Calculated properties

* RuIrO5 (P21/c): r2SCAN+rVV10 density ρ 8.28 g/cm³, signed distance to the hull of all other phases (positive above) 71 meV/atom, cohesive energy of the solid 4.98 eV per atom, density of states at the Fermi energy 0.45 per eV per atom
* AcFe2Ge2 (C2/m): r2SCAN meta-GGA density ρ 8.17 g/cm³, signed distance to the hull of all other phases (positive above) 67 meV/atom, cohesive energy of the solid 4.50 eV per atom, density of states at the Fermi energy 0.46 per eV per atom